Calculated properties

YbAuSi (space group Imm2) was studied in DFT (r2SCAN) (remark: metallic, and in good metals electrons carry most of the heat), where its K/μ equals 1.79, its longitudinal wave speed c_L equals 3.83 km/s, its transverse sound velocity equals 2.17 km/s, its Debye-averaged speed of sound equals 2.41 km/s, its Debye temperature equals 266 K and its minimum lattice thermal conductivity equals 0.63 W/m·K. Within DFT (r2SCAN), YbCl2 (space group No. 61) is found to have a K/μ of 2.01, a longitudinal wave speed c_L of 3.39 km/s, a transverse sound velocity of 1.85 km/s, a Debye-averaged speed of sound of 2.07 km/s, a Debye temperature of 211 K and a minimum lattice thermal conductivity of 0.46 W/m·K. LuAlB4 (space group No. 55) was studied in DFT (r2SCAN) (remark: metallic, and in good metals electrons carry most of the heat), where its K/μ equals 1.17, its longitudinal wave speed c_L equals 7.60 km/s, its transverse sound velocity equals 4.80 km/s, its Debye-averaged speed of sound equals 5.28 km/s, its Debye temperature equals 736 K and its minimum lattice thermal conductivity equals 2.1 W/m·K. ordered Hf1.5Zr0.5N (space group No. 164) was studied in DFT (r2SCAN) (remark: metallic, and in good metals electrons carry most of the heat), where its K/μ equals 1.78, its longitudinal wave speed c_L equals 5.21 km/s, its transverse sound velocity equals 2.95 km/s, its Debye-averaged speed of sound equals 3.28 km/s, its Debye temperature equals 390 K and its minimum lattice thermal conductivity equals 0.99 W/m·K. schmitterite (UTeO5) was studied in r2SCAN+rVV10, where its K/μ equals 1.43, its longitudinal wave speed c_L equals 3.48 km/s, its transverse sound velocity equals 2.09 km/s, its Debye-averaged speed of sound equals 2.32 km/s, its Debye temperature equals 281 K and its minimum lattice thermal conductivity equals 0.71 W/m·K. Within DFT (r2SCAN), ordered Hf0.5Zr0.5Cr2 (space group No. 22) (remark: metallic, and in good metals electrons carry most of the heat) is found to have a K/μ of 1.13, a longitudinal wave speed c_L of 4.32 km/s, a transverse sound velocity of 2.75 km/s, a Debye-averaged speed of sound of 3.02 km/s, a Debye temperature of 356 K and a minimum lattice thermal conductivity of 0.85 W/m·K. Ta2VMn (space group No. 123) was studied in DFT (r2SCAN) (remark: metallic, and in good metals electrons carry most of the heat), where its K/μ equals 1.91, its longitudinal wave speed c_L equals 4.85 km/s, its transverse sound velocity equals 2.70 km/s, its Debye-averaged speed of sound equals 3.00 km/s, its Debye temperature equals 362 K and its minimum lattice thermal conductivity equals 0.94 W/m·K. MoRh4Ir (space group No. 65) was studied in DFT (r2SCAN) (remark: metallic, and in good metals electrons carry most of the heat), where its K/μ equals 1.74, its longitudinal wave speed c_L equals 6.13 km/s, its transverse sound velocity equals 3.49 km/s, its Debye-averaged speed of sound equals 3.88 km/s, its Debye temperature equals 479 K and its minimum lattice thermal conductivity equals 1.3 W/m·K. Within r2SCAN+rVV10, Cs2Hg3Sn2S8 (space group No. 2) is found to have a K/μ of 2.27, a longitudinal wave speed c_L of 2.53 km/s, a transverse sound velocity of 1.33 km/s, a Debye-averaged speed of sound of 1.49 km/s, a Debye temperature of 144 K and a minimum lattice thermal conductivity of 0.31 W/m·K. Within DFT (r2SCAN), TmMnGe (space group P-62m) (remark: metallic, and in good metals electrons carry most of the heat) is found to have a K/μ of 1.56, a longitudinal wave speed c_L of 4.30 km/s, a transverse sound velocity of 2.53 km/s, a Debye-averaged speed of sound of 2.80 km/s, a Debye temperature of 312 K and a minimum lattice thermal conductivity of 0.73 W/m·K. Ca4GeN4 (space group No. 14) was studied in DFT (r2SCAN), where its K/μ equals 1.70, its longitudinal wave speed c_L equals 6.83 km/s, its transverse sound velocity equals 3.92 km/s, its Debye-averaged speed of sound equals 4.36 km/s, its Debye temperature equals 522 K and its minimum lattice thermal conductivity equals 1.3 W/m·K. Within DFT (r2SCAN), Y6C2Te3Se (space group No. 12) (remark: metallic, and in good metals electrons carry most of the heat) is found to have a K/μ of 1.53, a longitudinal wave speed c_L of 5.06 km/s, a transverse sound velocity of 2.99 km/s, a Debye-averaged speed of sound of 3.31 km/s, a Debye temperature of 342 K and a minimum lattice thermal conductivity of 0.74 W/m·K. Within DFT (r2SCAN), Pd7P2Te (space group I4/mmm) (remark: metallic, and in good metals electrons carry most of the heat) is found to have a K/μ of 5.43, a longitudinal wave speed c_L of 4.42 km/s, a transverse sound velocity of 1.70 km/s, a Debye-averaged speed of sound of 1.93 km/s, a Debye temperature of 228 K and a minimum lattice thermal conductivity of 0.69 W/m·K. Within DFT (r2SCAN), Sr2Ca2Zn3Si5 (space group P-6m2) (remark: metallic, and in good metals electrons carry most of the heat) is found to have a K/μ of 1.38, a longitudinal wave speed c_L of 5.54 km/s, a transverse sound velocity of 3.37 km/s, a Debye-averaged speed of sound of 3.72 km/s, a Debye temperature of 394 K and a minimum lattice thermal conductivity of 0.86 W/m·K. Ag3SnP7 (space group No. 11) was studied in DFT (r2SCAN), where its K/μ equals 1.93, its longitudinal wave speed c_L equals 4.98 km/s, its transverse sound velocity equals 2.76 km/s, its Debye-averaged speed of sound equals 3.07 km/s, its Debye temperature equals 337 K and its minimum lattice thermal conductivity equals 0.79 W/m·K. Within DFT (r2SCAN), La3Pt2AgIn3 (space group P-62m) (remark: metallic, and in good metals electrons carry most of the heat) is found to have a K/μ of 2.53, a longitudinal wave speed c_L of 3.67 km/s, a transverse sound velocity of 1.86 km/s, a Debye-averaged speed of sound of 2.09 km/s, a Debye temperature of 214 K and a minimum lattice thermal conductivity of 0.49 W/m·K. Within DFT (r2SCAN), Y2PdAu (space group No. 11) (remark: metallic, and in good metals electrons carry most of the heat) is found to have a K/μ of 3.26, a longitudinal wave speed c_L of 3.82 km/s, a transverse sound velocity of 1.78 km/s, a Debye-averaged speed of sound of 2.01 km/s, a Debye temperature of 210 K and a minimum lattice thermal conductivity of 0.51 W/m·K. Within DFT (r2SCAN), AgCuZnF6 (space group No. 163) is found to have a K/μ of 3.63, a longitudinal wave speed c_L of 4.28 km/s, a transverse sound velocity of 1.92 km/s, a Debye-averaged speed of sound of 2.17 km/s, a Debye temperature of 275 K and a minimum lattice thermal conductivity of 0.82 W/m·K. Within DFT (r2SCAN), La3Zn4Al2 (space group No. 12) (remark: metallic, and in good metals electrons carry most of the heat) is found to have a K/μ of 1.73, a longitudinal wave speed c_L of 4.27 km/s, a transverse sound velocity of 2.44 km/s, a Debye-averaged speed of sound of 2.71 km/s, a Debye temperature of 281 K and a minimum lattice thermal conductivity of 0.62 W/m·K. Within DFT (r2SCAN), YMg8Ni4 (space group No. 139) (remark: metallic, and in good metals electrons carry most of the heat) is found to have a K/μ of 2.25, a longitudinal wave speed c_L of 5.42 km/s, a transverse sound velocity of 2.86 km/s, a Debye-averaged speed of sound of 3.20 km/s, a Debye temperature of 368 K and a minimum lattice thermal conductivity of 0.93 W/m·K. Within r2SCAN+rVV10, RbAuSe (space group No. 63) is found to have a K/μ of 2.36, a longitudinal wave speed c_L of 2.14 km/s, a transverse sound velocity of 1.11 km/s, a Debye-averaged speed of sound of 1.24 km/s, a Debye temperature of 118 K and a minimum lattice thermal conductivity of 0.24 W/m·K. Within DFT (r2SCAN), Ca3Au2Ga7 (space group No. 166) (remark: metallic, and in good metals electrons carry most of the heat) is found to have a K/μ of 1.99, a longitudinal wave speed c_L of 4.04 km/s, a transverse sound velocity of 2.21 km/s, a Debye-averaged speed of sound of 2.47 km/s, a Debye temperature of 272 K and a minimum lattice thermal conductivity of 0.65 W/m·K. Within DFT (r2SCAN), Hf2MnZn6 (space group No. 164) (remark: metallic, and in good metals electrons carry most of the heat) is found to have a K/μ of 2.49, a longitudinal wave speed c_L of 4.25 km/s, a transverse sound velocity of 2.18 km/s, a Debye-averaged speed of sound of 2.44 km/s, a Debye temperature of 290 K and a minimum lattice thermal conductivity of 0.76 W/m·K. Sc2ZrNiAg2Al3 (space group Amm2) was studied in DFT (r2SCAN) (remark: metallic, and in good metals electrons carry most of the heat), where its K/μ equals 2.21, its longitudinal wave speed c_L equals 5.60 km/s, its transverse sound velocity equals 2.98 km/s, its Debye-averaged speed of sound equals 3.33 km/s, its Debye temperature equals 379 K and its minimum lattice thermal conductivity equals 0.94 W/m·K.